DFT results

r²SCAN predicts that Sr2AgCd2V3O12 (I41/acd) has a mass density of 5.14 g/cm³, a formation energy with respect to competing phases of -7 meV per atom and an E_coh of 5.25 eV atom⁻¹.
r²SCAN predicts that La2MnPbS5 (I4/mcm) has a mass density of 5.40 g/cm³ and an E_coh of 4.89 eV atom⁻¹.
r2SCAN+rVV10 gives InSi2P (Pca21) a mass density of 3.74 g/cm³ and an E_coh of 4.09 eV atom⁻¹.
r²SCAN predicts that MgNi3O6 (Cmmm) has a mass density of 5.41 g/cm³, a formation energy with respect to competing phases of 37 meV per atom and an E_coh of 4.66 eV atom⁻¹.
r²SCAN predicts that BeGe4Ni7 (Pm) has a mass density of 8.59 g/cm³, an E_coh of 4.52 eV atom⁻¹ and a total density of states (TDOS) at EF of 0.445 per eV per atom.
r2SCAN+rVV10 gives InSbSe (Pm) a mass density of 5.23 g/cm³, a formation energy with respect to competing phases of 29 meV per atom and an E_coh of 3.12 eV atom⁻¹.
As measured, As2GeZn (I-42d) has a density of 5.26 g/cm³ (298 K, pycnometry). r²SCAN gives chalcopyrite As2GeZn a mass density of 5.30 g/cm³, a formation energy with respect to competing phases of -61 meV per atom and an E_coh of 3.00 eV atom⁻¹.
r2SCAN+rVV10 gives AsTa9 (P4/nmm) a mass density of 15.89 g/cm³, a formation energy with respect to competing phases of 51 meV per atom, an E_coh of 7.93 eV atom⁻¹ and a total density of states (TDOS) at EF of 1.01 per eV per atom.
r²SCAN predicts that GeTc (Pnma) has a mass density of 9.35 g/cm³, a formation energy with respect to competing phases of 82 meV per atom, an E_coh of 5.16 eV atom⁻¹ and a total density of states (TDOS) at EF of 0.53 per eV per atom.
r²SCAN gives B2C2OTi4 (P63/mmc) a mass density of 4.89 g/cm³, a formation energy with respect to competing phases of 12 meV per atom, an E_coh of 6.92 eV atom⁻¹ and a total density of states (TDOS) at EF of 0.19 per eV per atom.
B3LYP predicts that AlKO16Ti7 (Pm) has a mass density of 2.79 g/cm³ and a formation energy with respect to competing phases of 48 meV per atom.
r2SCAN+rVV10 predicts that BaAu2Ga2 (I4/mmm) has a mass density of 9.80 g/cm³, a formation energy with respect to competing phases of 14 meV per atom, an E_coh of 3.79 eV atom⁻¹ and a total density of states (TDOS) at EF of 0.56 per eV per atom.
r2SCAN+D4 predicts that BC2F13OS (P1) has a mass density of 2.14 g/cm³ and a formation energy with respect to competing phases of 13 meV per atom.
optB86b-vdW predicts that NdSbTe4 (P4/nmm) has a mass density of 7.03 g/cm³, a formation energy with respect to competing phases of 31 meV per atom and a total density of states (TDOS) at EF of 0.29 per eV per atom.
r²SCAN gives AlCo2La2 (C2/c) a mass density of 6.73 g/cm³, an E_coh of 4.31 eV atom⁻¹ and a total density of states (TDOS) at EF of 0.69 per eV per atom.
r2SCAN+U gives GeNi7O12 (C2) a mass density of 5.60 g/cm³ and a formation energy with respect to competing phases of 92 meV per atom.
r2SCAN+U predicts that F5SrV (P21/c) has a mass density of 4.14 g/cm³ and a formation energy with respect to competing phases of -5 meV per atom.
r²SCAN predicts that CaCuLiS4Si (P21/c) has a mass density of 2.80 g/cm³, a formation energy with respect to competing phases of 24 meV per atom and an E_coh of 4.26 eV atom⁻¹.
r2SCAN+rVV10 predicts that Cl2Zr (P63/mmc) has a mass density of 4.19 g/cm³, a formation energy with respect to competing phases of -102 meV per atom and an E_coh of 4.91 eV atom⁻¹.
r²SCAN predicts that Al3MnNi2 (Cmmm) has a mass density of 5.64 g/cm³, a formation energy with respect to competing phases of 62 meV per atom, an E_coh of 4.38 eV atom⁻¹ and a total density of states (TDOS) at EF of 0.49 per eV per atom.
Measurements on Ti2InC (P63/mmc) find a density of 6.19 g/cm³ (X-ray diffraction). r²SCAN predicts that Ti2InC (R-3m) has a mass density of 6.15 g/cm³, a formation energy with respect to competing phases of 29 meV per atom, an E_coh of 5.61 eV atom⁻¹ and a total density of states (TDOS) at EF of 0.32 per eV per atom.
Experiment gives Nd3S4 (I-43d) a density of 6.02 g/cm³ (x-ray). r2SCAN+rVV10 predicts that Nd3S4 (I-42d) has a mass density of 5.90 g/cm³, a formation energy with respect to competing phases of 26 meV per atom and a total density of states (TDOS) at EF of 0.50 per eV per atom.
r2SCAN+rVV10 gives Cs3K7Zn4Sn4Te17 (R3m) a mass density of 4.26 g/cm³, a formation energy with respect to competing phases of 26 meV per atom and an E_coh of 2.86 eV atom⁻¹.
r²SCAN predicts that In2PS (P-6m2) has a mass density of 5.62 g/cm³, a formation energy with respect to competing phases of 224 meV per atom, an E_coh of 3.10 eV atom⁻¹ and a total density of states (TDOS) at EF of 0.23 per eV per atom.